We ran DD-r2SCAN on Sb on Si's site next to interstitial H in diamond cubic Si (space group Fd-3m) (net spin 0 μB at charge +2 and 1 μB at charge +1) (remark: one charge is never the lowest (negative U); the pair isn't bound at some charges; such barriers missed their lab check, and real ones can be far lower) and found that its electron capture barrier from Marcus theory (initial charge state +2) is 1.06 eV, its classical hole trapping barrier from configuration-coordinate potential energy curves, defect charge +1 before capture is 1.54 eV and its Marcus activation energy for hole capture by the defect in charge state +1 is 1.07 eV.

We ran DFT-HSE06 on a vacancy of N next to a vacancy of Si in β-Si3N4 (space group P63/m) (on the N site with 3 Si neighbours at a mean 1.73 Å, net spin 1 μB at charge 0 and 0 μB at charge -1, in a metastable form at charge -1) (remark: such barriers missed their lab check, and real ones can be far lower) and found that its Marcus activation energy for hole capture by the defect in charge state -1 is 0.22 eV.

We ran DFT-HSE06 on interstitial Mo in wurtzite GaN (space group P63mc) (net spin 2 μB at charge +2 and 1 μB at charge +1) (remark: the carrier changes its orbital on the way; such barriers missed their lab check, and real ones can be far lower) and found that its electron capture barrier from Marcus theory (initial charge state +2) is 0.01 eV and its Marcus activation energy for hole capture by the defect in charge state +1 is 1.18 eV.

When the Ge self-interstitial in zinc-blende Si$_{0.5}$Ge$_{0.5}$ (alloy with ordered site occupancy, spin-only moment 0 μ_B at charge state +2, 1 μ_B at charge state +1) is calculated with HISS (remark: one charge is never the lowest (negative U); such barriers missed their lab check, and real ones can be far lower), the electron capture barrier from Marcus theory (initial charge state +2) is 0.15 eV and the Marcus activation energy for hole capture by the defect in charge state +1 is 1.82 eV.

We ran DD-r2SCAN on Au at an interstitial site in m-HfO$_2$ (spin-polarized, total moment 1 μB at charge state 0 and 0 μB at charge state -1) (remark: one charge is never the lowest (negative U); one vibration describes it poorly; the host also self-traps holes; such barriers missed their lab check, and real ones can be far lower) and found that its Marcus activation energy for hole capture by the defect in charge state -1 is 1.13 eV.

We ran DD-r2SCAN on the N–vacancy pair in Ge (spin-polarized, total moment 1 μB at charge state 0 and 0 μB at charge state -1) (remark: the spin is unsure; a lower electronic state was found; depends on the cell's size; such barriers missed their lab check, and real ones can be far lower) and found that its Marcus activation energy for hole capture by the defect in charge state -1 is 0.01 eV.

We ran DFT-HSE06 on Ni replacing Ga in beta-Ga$_2$O$_3$ (6-coordinate Ga site, mean Ga–O bond length 2.00 Å, spin-only moments 0 μB (charge +1) and 1 μB (charge 0)) (remark: such barriers missed their lab check, and real ones can be far lower) and found that its electron capture barrier from Marcus theory (initial charge state +1) is 1.14 eV.

We ran DD-r2SCAN on Sc on Si's site in α-quartz SiO2 (space group P3221) (net spin 1 μB at charge 0 and 0 μB at charge -1) (remark: such barriers missed their lab check, and real ones can be far lower) and found that its Marcus activation energy for hole capture by the defect in charge state -1 is 0.36 eV.